crystal & symmetry & case & experiment & theory & remark & result \\
\hline
Cs2K2AuCl3 & P4/mmm & - & - & DFT (LDA) & - & mean electronic dielectric constant ε∞ 2.994; direction-averaged n(0) 1.730; birefringence n∥ − n⊥ relative to the optic axis 0.094 \\
orthorhombic MgZn₃Te₄ & No. 38 & - & - & DFT-PBEsol & doubtful & mean electronic dielectric constant ε∞ 8.165; direction-averaged n(0) 2.857 \\
orthorhombic CdLuNO & No. 51 & fixed MgLuNO cell & - & DFT-r2SCAN & doubtful & mean electronic dielectric constant ε∞ 5.496; direction-averaged n(0) 2.344 \\
orthorhombic PbHg₄Te₅ & No. 44 & - & - & DFT-PBEsol & doubtful & mean electronic dielectric constant ε∞ 14.22; direction-averaged n(0) 3.771 \\
tetragonal NaLiCdTiO₄ & No. 82 & (001) biaxial strain, ε∥ = +3%, ε⊥ = 0 & - & r2SCAN+D3(BJ) & - & mean electronic dielectric constant ε∞ 3.322; direction-averaged n(0) 1.823; birefringence n∥ − n⊥ relative to the optic axis 0.046 \\
orthorhombic CaPbHf₂O₆ & No. 44 & - & - & DFT-r2SCAN & - & mean electronic dielectric constant ε∞ 4.919; direction-averaged n(0) 2.218 \\
cubic CsKTe & No. 216 & - & - & r2SCAN+D3(BJ)-ATM & - & mean electronic dielectric constant ε∞ 3.296; direction-averaged n(0) 1.815; birefringence n∥ − n⊥ relative to the optic axis 0.000 \\
orthorhombic Bi₄Se₃O₄ & No. 38 & - & - & DFT-PBEsol & doubtful & mean electronic dielectric constant ε∞ 13.98; direction-averaged n(0) 3.738 \\
monoclinic B₅P₂AsBi₂ & No. 5 & - & - & DFT-PBEsol & - & mean electronic dielectric constant ε∞ 12.77; direction-averaged n(0) 3.573 \\
trigonal InAl₂N₃ & No. 156 & - & - & r2SCAN+D4 & - & mean electronic dielectric constant ε∞ 5.132; direction-averaged n(0) 2.265 \\
orthorhombic CsLaZnTe₃ & No. 63 & - & - & DFT-r2SCAN & - & mean electronic dielectric constant ε∞ 5.630; direction-averaged n(0) 2.373 \\
monoclinic Na₂H₂Cl₃F & No. 6 & - & - & r2SCAN+D3(BJ)-ATM & - & mean electronic dielectric constant ε∞ 2.289; direction-averaged n(0) 1.513 \\
monoclinic K₂CaCd₂Te₄ & No. 12 & - & - & DFT-PBEsol & doubtful & mean electronic dielectric constant ε∞ 6.361; direction-averaged n(0) 2.522 \\
CaCd2ZnTe4 & R3m & - & - & SG4 & doubtful & mean electronic dielectric constant ε∞ 7.798; direction-averaged n(0) 2.792 \\
cubic Hf₃TiRh₄Sb₄ & No. 215 & - & - & EV93 & doubtful & mean electronic dielectric constant ε∞ 16.09; direction-averaged n(0) 4.011 \\
orthorhombic lanthanum indate & No. 62 & - & - & r2SCAN+D3(BJ)-ATM & - & mean electronic dielectric constant ε∞ 4.479; direction-averaged n(0) 2.116 \\
YAuSO & Cm & - & - & DFT-PBEsol & - & mean electronic dielectric constant ε∞ 6.462; direction-averaged n(0) 2.542 \\
monoclinic SrZrPb₂O₇ & No. 5 & - & - & DFT-r2SCAN & doubtful & mean electronic dielectric constant ε∞ 5.566; direction-averaged n(0) 2.359 \\
monoclinic Sr₂HfPtO₆ & No. 12 & - & - & GAM & - & mean electronic dielectric constant ε∞ 5.521; direction-averaged n(0) 2.350 \\
Ba3MgO4 & R-3c & - & - & DFT-r2SCAN & - & mean electronic dielectric constant ε∞ 3.853; direction-averaged n(0) 1.963; birefringence n∥ − n⊥ relative to the optic axis 0.058 \\
monoclinic Ba₂H₂BrCl₃ & No. 6 & - & - & DFT-r2SCAN & - & mean electronic dielectric constant ε∞ 2.921; direction-averaged n(0) 1.709 \\
trigonal Ca₂GeS₃ & No. 164 & - & - & DFT-PBEsol & - & mean electronic dielectric constant ε∞ 7.681; direction-averaged n(0) 2.772 \\
monoclinic K₂CaSn₂S₄ & No. 12 & (100) biaxial strain, ε∥ = +3.6%, ε⊥ = 0 & - & DFT-PBEsol & doubtful & mean electronic dielectric constant ε∞ 5.486; direction-averaged n(0) 2.342 \\
PbGe2Te3 & Cm & - & - & DFT-r2SCAN & doubtful & mean electronic dielectric constant ε∞ 22.33; direction-averaged n(0) 4.726 \\
monoclinic Sc₂CuAgSe₄ & No. 8 & at a pressure of 1.5 GPa & - & DFT-r2SCAN & doubtful & mean electronic dielectric constant ε∞ 9.533; direction-averaged n(0) 3.088 \\
tetragonal AgAlSnSe₄ & No. 82 & - & - & DFT-PBEsol & doubtful & mean electronic dielectric constant ε∞ 8.878; average lattice thermal conductivity at 300 K 2.127 W/mK; κL perpendicular to c at 300 K 1.986 W/mK; c-axis lattice thermal conductivity at 300 K 2.410 W/mK; direction-averaged lattice contribution to the thermal conductivity at 300 K with every element isotopically pure 2.146 W/mK; direction-averaged n(0) 2.980 \\
monoclinic Ba₃SrH₆Br₂ & No. 8 & - & - & DFT-PBEsol & - & mean electronic dielectric constant ε∞ 4.566; direction-averaged n(0) 2.137 \\
orthorhombic Sr₂HfO₄ & No. 55 & - & - & r2SCAN+D3(BJ) & - & mean electronic dielectric constant ε∞ 3.721; direction-averaged n(0) 1.929 \\
8H-zinc sulfide & No. 186 & -0.8% (11-20) biaxial strain & unstrained ZnS (cubic, F-43m): electronic permittivity 5.1 (298 K); unstrained ZnS (sphalerite, F-43m): refractive index 2.37 (at 589 nm) & r2SCAN+D4 & - & mean electronic dielectric constant ε∞ 5.422; direction-averaged n(0) 2.329 \\
monoclinic magnesium metastannate (MgSnO₃) & No. 12 & - & - & r2SCAN+D3(BJ) & - & mean electronic dielectric constant ε∞ 3.513; direction-averaged n(0) 1.874 \\
ZrSnO4 & I41/a & - & - & DFT-PBEsol & - & mean electronic dielectric constant ε∞ 5.339; direction-averaged n(0) 2.311; birefringence n∥ − n⊥ relative to the optic axis -0.099 \\
rhombohedral Ti₂Pt₂GeC & No. 160 & - & - & EV93 & doubtful & mean electronic dielectric constant ε∞ 20.35; direction-averaged n(0) 4.511 \\